Within RPBE on rescaled r2SCAN geometries, Al2Sc (Fd-3m) (remark: not checked against measurements) is found to have a bulk ballistic conductance per area at 300 K (along [01-1]) of 0.533 ×10¹⁵ S/m².